DFT results

Q: What does HSE give for the (100) surface of Ca3Zn (space group Pnma) (7.9 Å film)?
A: The calculated band gap is 0.00 eV.

Q: What does rev-vdW-DF2 give for the (001) face of Pd$_3$Ag$_2$Sn (space group P2/m, #10) (20.8 Å thick film)?
A: The density of states within about 0.2 eV of the Fermi level is 0.338 states/eV per atom.

Task: estimate the r²SCAN result for the neutral Zn vacancy ($\mathrm{V_{Zn}}$) in Sc$_4$IrCu$_2$Zn (space group R$\bar{3}$m, #166) (32-atom supercell).
Answer: density of states within about 0.4 eV of the Fermi level 0.654 states/eV per atom

Q: What does TASK give for Ta$_2$Ir$_2$AlSb (space group I$\bar{4}$2d, #122) (remark: doubtful)?
A: The mean electron effective mass is 0.30 electron masses.

Q: What does PBEsol+DMFT give for a (10$\bar{1}$0) thin film of CoSn (about 10 Å thick, with lead in place of the outermost tin)?
A: The largest lasting moment of a d shell in the paramagnet is 0.400 μB, the largest instantaneous moment of a d shell is 1.429 μB and the mass enhancement of the quasiparticles is 1.661.

Q: What does r²SCAN give for AgIn$_2$AsTe$_2$ (space group I$\bar{4}$m2, #119)?
A: The elastic constant C44 is 22.33 GPa, the Poisson's ratio (Hill average) is 0.317, the longitudinal speed of sound in a polycrystal is 3.342 km/s, the transverse speed of sound in a polycrystal is 1.728 km/s and the elastic Debye temperature is 181.3 K.

Q: What does r2SCAN+rVV10 give for the (010) face of Sr$_2$ZrO$_4$ (space group Pbam, #55) (15.3 Å thick film)?
A: The calculated band gap is 3.41 eV.

Task: estimate the PET-OMat-S (machine-learned potential) result for substitutional Co on the Ru site ($\mathrm{Co_{Ru}}$) in YRu$_2$Ga$_2$B (space group P4/mmm, #123) (on 1 of 8 sublattice sites).
Answer: substitution energy 0.41 eV

Task: estimate the r²SCAN result for Rb$_2$Sr$_4$Bi$_2$O$_9$F (space group Cm, #8) (dopants far apart).
Answer: calculated widest gap near the Fermi level 1.171 eV and calculated gap between filled and empty levels 0.838 eV

Task: estimate the rev-vdW-DF2 result for a neutral Cu interstitial in Pt2S2SeTe (space group Cm) (36-atom cell, from the pure elements) (remark: doubtful: it includes the strain energy of another functional's geometry).
Answer: formation energy 1.33 eV

Q: What does HSE12s give for a (010) thin film of W$_5$Ag (thickness ≈ 14 Å, indexed as {100} in the underlying cubic cell, Re substituted for the outermost W)?
A: The density of states within about 0.2 eV of the Fermi level is 0.660 states/eV per atom.

Task: estimate the rMS-RPBEl result for the (10-11) surface of In2Te3 (space group R-3c) (9.2 Å film).
Answer: ionization potential 5.34 eV

Task: estimate the r²SCAN result for substitutional Sn on the Co site ($\mathrm{Sn_{Co}}$) in B2 CoSi (on 1 of 16 sublattice sites) (remark: doubtful: the cells may differ in a second way, such as a distortion that only some of them made, so their differences needn't come from the stated change).
Answer: mean distance from the doped site to its 8 nearest neighbours 2.688 Å and change in volume per atom 8.714 %

Q: What does HSE give for substitutional Pt on the Cu site ($\mathrm{Pt_{Cu}}$) in VAu$_6$Cu (space group Pmmm, #47) (on 1 of 4 sublattice sites)?
A: The density of states within about 0.4 eV of the Fermi level is 0.331 states/eV per atom, the net spin moment of the cell is 0.000 μB and the largest spin moment on one atom is 2.628 μB.

Q: What does DFT-LDA give for substitutional Hf on the Ti site ($\mathrm{Hf_{Ti}}$) (site 1 of 3) in Li$_3$Ti$_4$O$_8$ (space group C2/m, #12) (25% Hf doping)?
A: The density of states within about 0.4 eV of the Fermi level is 0.267 states/eV per atom.

Q: What does r²SCAN give for the neutral Ti vacancy ($\mathrm{V_{Ti}}$) (7-fold site) in Ti$_4$Ir$_2$Co (space group R$\bar{3}$m, #166) (28-atom supercell) (remark: doubtful)?
A: The net spin moment of the cell is 1.497 μB.

Task: estimate the SCAN result for MoW$_2$Al$_3$O$_{12}$ (space group C2/m, #12) (remark: doubtful: the cells may differ in a second way, such as a distortion that only some of them made, so their differences needn't come from the stated change).
Answer: density of states within about 0.4 eV of the Fermi level 0.183 states/eV per atom

Q: What does r²SCAN give for the (101) face of Al$_2$TeSe$_4$ (space group I4/m, #87) (9.7 Å thick film)?
A: The calculated smallest direct gap is 1.794 eV.

Task: estimate the PBEsol+SOC result for the (100) surface of MnZrS3 (space group P21/m) (13.9 Å film).
Answer: work function 5.03 eV

Task: estimate the r2SCAN+D3(BJ) result for the neutral Se vacancy ($\mathrm{V_{Se}}$) (site 2 of 5) in ZrTi$_4$Se$_{10}$ (space group P$\bar{3}$m1, #164) (45-atom supercell).
Answer: mean outward shift of the defect site's first shell of neighbours 0.325 Å and largest shift of a host atom 0.354 Å

Task: estimate the optB86b-vdW result for the (110) face of AgAt (space group F$\bar{4}$3m, #216) (9.4 Å thick film).
Answer: calculated band gap 1.25 eV

Q: What does r²SCAN give for the (10$\bar{1}$0) face of NaGeSb (space group P6$_3$mc, #186) (13.9 Å thick film) (remark: doubtful: it includes the strain energy of another functional's geometry)?
A: The surface energy is 0.73 J/m².

Q: What does GGA-PBEsol give for Cs$_2$K$_2$Na$_4$TeSe$_3$ (space group Pm, #6)?
A: The mean electron effective mass is 0.24 electron masses.

Task: estimate the r²SCAN result for a neutral Rh-on-Sb antisite in RhGaSb (space group F-43m) (24-atom cell, from the pure elements).
Answer: formation energy 1.08 eV

Task: estimate the r²SCAN result for the (100) face of BaIr$_2$Sn$_2$ (space group P4/nmm, #129) (6.8 Å thick film).
Answer: surface energy 0.90 J/m²

Q: What does r2SCAN-L give for a neutral Zn vacancy in Sc4RhZnGa2 (space group R-3m) (32-atom cell, from the pure elements) (remark: doubtful: it includes the strain energy of another functional's geometry)?
A: The formation energy is 1.25 eV.

Q: What does revTPSS give for a neutral Sb vacancy (site 2 of 2) in GaAlSb2 (space group C222) (24-atom cell, from the pure elements) (remark: doubtful: it includes the strain energy of another functional's geometry)?
A: The formation energy is 2.98 eV.

Task: estimate the HISS result for CaZrV$_2$O$_8$ (space group I$\bar{4}$m2, #119).
Answer: calculated widest gap near the Fermi level 4.854 eV and calculated gap between filled and empty levels 4.854 eV

Task: estimate the HSE result for the (001) face of LiPF$_6$ (space group Fm$\bar{3}$m, #225) (14.6 Å thick film).
Answer: ionization potential 11.48 eV

Task: estimate the r²SCAN result for Ni7B3 (space group P63mc).
Answer: density of states within about 0.4 eV of the Fermi level 0.563 states/eV per atom

Q: What does r²SCAN give for the (110) face of MgNi$_2$Ga (space group P4/mmm, #123) (8.3 Å thick film)?
A: The mean distance to the nearest neighbour is 2.459 Å, the distance between the film's outermost nuclei is 6.625 Å and the shortest distance between two atoms is 2.355 Å.

Q: What does HSE12s give for the (110) face of Rb$_2$Co$_2$NiS$_4$ (space group Fmmm, #69) (4.9 Å thick film)?
A: The net magnetic moment is 0.44 μB per atom.